Calculated properties

- YOCl (yttrium oxide chloride) (Cmme), with the lattice vectors of NdOCl: r2SCAN+rVV10 (remark: doubtful) electron effective mass 1.00 m_e
- monoclinic hafnium dioxide (P2_1/c), under biaxial strain of -1.2% in the (001) plane: r2SCAN+rVV10 electron effective mass 1.35 m_e
- HfZr3S8 (P-4m2): r2SCAN+rVV10 electron effective mass 0.23 m_e
- WMoTe4, sheet: GLLB-SC electron effective mass 0.38 m_e
- SiO2 (silicon dioxide) (C2/c): GLLB-SC electron effective mass 0.59 m_e [experimental value: SiO2 (amorphous): electron mass = 0.5 m_e (film, tunnelling effective mass, thermally grown thin oxide, Fowler-Nordheim tunnelling)]
- open-framework elemental silicon (Si24) (Cmcm), under biaxial strain of -1.5% in the (100) plane: r2SCAN+rVV10 electron effective mass 0.28 m_e [experimental value: unstrained Si (phase not stated): electron mass = 0.19 m_e (light electrons (smaller of two masses))]
- 2H-SiC (P63mc), +1.5% shear strain between [1-100] and [0001]: PBE electron effective mass 0.36 m_e [experimental value: unstrained SiC (α, wurtzite, P63mc): electron mass = 0.6 m_e]
- AlBN2 (Pmm2): r2SCAN electron effective mass 0.48 m_e
- MoS8W3 (Imm2), under biaxial strain of +1.6% in the (001) plane: PBE+D3(BJ) (remark: doubtful) electron effective mass 0.61 m_e
- CdS (cadmium(II) sulfide) (P6_3mc), biaxially strained by +1.5% in the (10-10) plane, cell otherwise fixed: PBEsol electron effective mass 0.11 m_e [experimental value: unstrained CdS (wurtzite, P63mc): electron mass = 0.208 m_e]
- B2NP (P-6m2): LDA electron effective mass 0.08 m_e
- NaAsF6 (sodium hexafluoroarsenate(V)) (Fm-3m): rev-vdW-DF2 electron effective mass 0.95 m_e